Calculated properties

Compound	Case	Theory	Remark	Result
the reaction MoO2Br2* → MoO2Br* + Br* on Mo(321)	-	harmonic transition-state theory on r2SCAN+rVV10//rev-vdW-DF2	the same calculation in rev-vdW-DF2 missed its lab check on barriers; it probably has a faster way to split; only an estimate, as no saddle converged	log10 of the forward rate constant in s⁻¹ at 200 °C 11.1; log10 of the forward rate constant in s⁻¹ at 300 °C 11.3; log10 of the forward rate constant in s⁻¹ at 400 °C 11.5; log10 of the backward rate constant in site⁻¹ s⁻¹ at 300 °C and unit coverages 6.1; log10 of the reactive sticking probability at 300 °C 0.0
freestanding ZrO2 membrane with (001) faces and 2 cation layers, derived from the polar oIII polymorph (Pca2_1)	polar direction [001], 1×2 periodicity, 1 O²⁻ relocated per 53 Å² cell (negative face → positive face, by as-cleaved polarity)	one-shot HSE06 on r2SCAN+rVV10 orbitals and geometries	not checked against measurements	relative energy of the parent bulk polymorph, referenced to bulk monoclinic P21/c 62.4 meV per cation
gaseous N,N-dimethylpropylamine (NMe2Pr)	C atom (bonded to 2 H, N and C), isolated-molecule calculation	HSE06 ΔSCF on r2SCAN+rVV10 geometries	-	binding energy Eb of the carbon 1s level with respect to the vacuum level on a scale anchored to one measured peak 291.08 eV; C 1s core-level shift with respect to C bound to 4 H atoms in gaseous CH4 0.24 eV
fluorinated α-Al2O3(0001), with 5.1 terminal F and 5.1 bridging F per nm²	-	HSE06 ΔSCF on r2SCAN+rVV10 geometries	its lab check passed, but had no case like this	O 1s core-level binding energy of an interior atom about 6 Å below the surface (relative to vacuum, calibrated against one experimental peak) 539.51 eV
monoclinic (P21/c) ZrO2 with Si on 6.25% of the cation sites	clamped to the polar phase's (111) plane at 0% biaxial strain, in its own lowest orientation, one quasi-random Zr30Si2O64 cell	r²SCAN	not checked against measurements; the monoclinic phase is strongly distorted	shortest axis of the pseudocubic unit cell 5.068 Å; pseudocubic lattice parameter bpc, with apc ≤ bpc ≤ cpc 5.238 Å; longest pseudocubic lattice constant 5.445 Å
bare NiAl(110)	Hf atom (bonded to 4 Cl, and to Ni of the surface) of intact adsorbed HfCl4, coverage 1.08 per nm²	RPBE ΔSCF on r2SCAN+rVV10 geometries	its lab check passed, but had no case like this; its calibration, in a metal, may not carry over; less sure for a transition metal in a compound	Hf 4f7/2 core-level binding energy relative to EF (calibrated against one experimental peak) 15.85 eV
amorphous InGaZnO4 with a surface OH density of 6.9 nm⁻²	N atom (bonded to 2 H and N; accepting an H bond from O) of intact adsorbed N2H4, adsorbed at an areal density of 0.86/nm²	r2SCAN+rVV10	one small patch, and a learned potential made the glass; the surface is metastable, as it has a lower form	bond distance R(N–H) 1.02 Å; r(N-N) 1.44 Å; H···A hydrogen-bond length (accepted from O) 2.19 Å; height z (z = 0 at the top heavy atom of the adsorbate-free surface) -1.1 Å
acid dissociation [Ce(HSO4)(H2O)7]²⁺ ⇌ [Ce(SO4)(H2O)7]⁺ + H⁺ in water	ligand, in any protonation state: sulfate	LC-ωPBE-D3(BJ)/SMD//B3LYP-D4 with no outer waters and a literature proton hydration energy	the same calculation in ωB97M-V/SMD missed its lab check; the method's mean absolute error on like measurements is 4.1 log units	negative base-10 logarithm of the acid dissociation constant at 25 °C -1.9
dissociation of adsorbed CH3C(CH)CH2 into adsorbed CH3C(CH)CH and H on the Al/Sc-terminated Al3Sc(111) surface	-	RPBE//rev-vdW-DF2	-	activation energy from the adsorbed reactant 0.55 eV
3-atom Au cluster on the bare TaC(100) surface	lowest-lying isomer found, unreacted with the support	r2SCAN+rVV10	this method missed its lab check	energy gain per atom on clustering of isolated adatoms (positive if clustering is favorable) 0.18 eV; adatom detachment energy (one atom, final state an isolated adatom) 0.34 eV; excess energy per atom relative to the bulk metal 0.72 eV; average binding energy per atom of the supported cluster, free-atom reference (positive = bound) 3.10 eV
SiOC(CH3)(CHC(CH3)(O)) on Cu(111)	-	rev-vdW-DF2	some starts fell apart, so it may be short-lived	Bader charge on the adsorbate (net) 0.17 e; ΔΦ (after minus before adsorption) at one adsorbate per 0.9 nm² -1.31 eV; highest unscaled harmonic adsorbate frequency ω_max 3092 1/cm
gas-phase reaction MoO(OH)4 → MoO(OH)3 + OH	-	a collision-limit estimate on ωB97M-V//PBE0-D3(BJ)	not checked against measurements	upper limit of log10 k∞ (k∞ in s⁻¹) at 200 °C -12.8; upper limit of log10 k∞ (k∞ in s⁻¹) at 300 °C -7.3; upper limit of log10 k∞ (k∞ in s⁻¹) at 400 °C -3.5
atomic O adsorbed on α-cristobalite SiO2(101) with 4.9 Cl per nm²	coverage 0.61 per nm², reacted: OCl (with Cl from the surface, on Si)	RPBE-D3//r2SCAN+rVV10	not checked against measurements; other products may be lower	reactive chemisorption energy, gas-phase reference (negative = exothermic) -2.63 eV
gas-phase reaction Ir(allyl)(C2H4)2 + H2 → IrH(C2H4)2 + propene	-	CCSD(T)//PBE0-D3(BJ)	not checked against measurements	ΔH_298K for the reaction 84.5 kJ mol⁻¹
vertical stack of monolayer SnS2 (top) and polar monolayer CuInP2Se6 (bottom)	(√3×√3)R30° on (1×1), polar layer strained to fit, with SnS2 on its Cu-bearing face and its dipole pointing toward that face	rev-vdW-DF2 with spin-orbit coupling	not checked against measurements	VBO (SnS2 − polar layer) -1.266 eV; valence-band maximum (VBM) energy of SnS2 aligned to the vacuum beneath the polar layer -6.993 eV; EC of SnS2 relative to E_vac on the polar-layer side of the stack -5.441 eV
gas-phase dissociative ionization e⁻ + GeH2(NCMe) → GeH(NCMe) + H⁺ + 2 e⁻	NCMe: acetonitrile	r2SCAN-D4//ωB97X-D3(BJ)	not checked against measurements	thermochemical threshold Eth(0 K) 16.40 eV
slab model of the monoclinic HfO2 (-111) surface (P21/c, free-standing, 6 cation layers)	clean surfaces, 2 Sm substituting for Hf and 1 O vacancy per 44 Å² cell, dopants in the surface cation layer	one-shot HSE06 on r2SCAN+rVV10 orbitals and geometries	not checked against measurements	solution energy (taking up bixbyite Sm2O3 and giving off monoclinic HfO2) -0.472 eV per Sm
substitutional Si at the Al site in an amorphous Al2O3 stack between TiN(001) electrodes	3.0 Å from the outermost electrode plane at interface 1, site bonded to 4 O, 8.6×10¹³ cm⁻²	HSE06	one site in one model	number of electrons transferred from the defect to the electrode (Bader) -0.70; net Bader charge of the Si atom 1.82 e
w-Al0.83Sc0.17N:In with In at 16.7% of cation sites	fully relaxed, single Al32Sc8In8N48 SQS, single domain	PBEsol	not checked against measurements	piezoelectric stress coefficient e33 1.74 C m⁻²; piezoelectric stress coefficient e31 -0.66 C m⁻²; piezoelectric stress coefficient e15 -0.35 C m⁻²; effective piezoelectric stress coefficient e31,f of a clamped film -1.43 C m⁻²
gas-phase reaction SnMe3(NMe2) → SnMe3 + NMe2	-	CCSD(T)//PBE0-D3(BJ)	not checked against measurements	bond dissociation enthalpy (BDE) at 298 K 273.9 kJ mol⁻¹
interstitial F at the metastable form of the coincidence interface of C54 TiSi2(001) with N-terminated wurtzite AlN(000-1)	one solute atom in 0.79 nm², cells matched 4:9 at the surfaces, in-plane twist 0.1°, AlN strains 2.5% and 1.9%, abc setting ordered shortest to longest	PBEsol	not checked against measurements; an idealized interface, with no sites tried inside the AlN; the clean interface may be only metastable	E_seg at the most stable site, relative to a bulk TiSi2 interstitial site (negative = bound) -3.81 eV
SiOC(CH3)(CHC(CH3)(O))* → acac* + Si* on the Ru(10-11) surface	acac: acetylacetonate	rev-vdW-DF2	-	d(O–Si) at the transition state for the bond being cleaved 2.37 Å; rigid-slab imaginary frequency at the first-order saddle point, given as a positive number 106 1/cm; transition-state net Bader charge of the adsorbate -0.31 e; zero-point energy contribution to the forward activation barrier -0.02 eV
aqueous conversion of [Hf(OH)3(H2O)4]⁺ (pentagonal bipyramidal, singlet) to [Hf(OH)3(H2O)3]⁺ (octahedral, singlet)	reaction balanced with liquid water	LC-ωPBE-D3(BJ)/SMD//B3LYP-D4 with no outer waters	not checked against measurements	standard Gibbs free energy change at 25 °C -25.1 kJ mol⁻¹
Ge(100)-(2×1), with one OH and one H on each dimer, and every OH on the same side of the row	band of the Ge-O stretch of O bonded to Ge and Hf (mixed with the Hf-O stretch of O bonded to Ge and Hf; one mode per cell) at the reacting site after the step O-H* + Hf(NEtMe)4 → O-Hf(NEtMe)3* + HNEtMe, 1.3 nm² cell	PBEsol	the product may have lower forms	mean bond distance of the stretching bonds 1.774 Å